Computed values

orthorhombic Li3NbO3 (Pmn21, #31)
functional: r²SCAN
calculated minimum vertical gap between the valence and conduction bands: 1.64 eV

monoclinic TiGeMoO6 (Pc, #7)
functional: r²SCAN+U
density ρ: 5.52 g cm⁻³
energy above the lowest-energy combination of other phases: 31 meV atom⁻¹

TiAlSi2C3N (P3m1)
functional: HSE
calculated minimum vertical gap between the valence and conduction bands: 1.77 eV

monoclinic CaV5O7 (P21, #4)
functional: a test of r²SCAN+U's magnetic order (no splitting calculated)
remark: not an altermagnet
HSE06 mean altermagnetic band splitting: 0.000 eV

trigonal ScTh3P2O3N (P3m1, #156)
functional: r²SCAN
volume per atom: 18.0 Å^3/atom

orthorhombic Mg2SiO4 (Pbam, #55)
functional: an optimally tuned hybrid (PBE-based)
calculated E_g^dir − E_g (optimally tuned hybrid): 0.00 eV
tuned short-range exact-exchange admixture: 33.1 %
Wannier spread Ω of the orbital used for tuning: 0.84 Å²

triclinic Pd3InAs3 (P1, #1)
functional: r²SCAN+rVV10
ΔH_f: -0.32 eV atom⁻¹

rhombohedral TiGeF8 (R-3, #148)
functional: r²SCAN
density ρ: 3.56 g cm⁻³
energy above the lowest-energy combination of other phases: 28 meV atom⁻¹
cohesive energy (E_coh): 4.57 eV atom⁻¹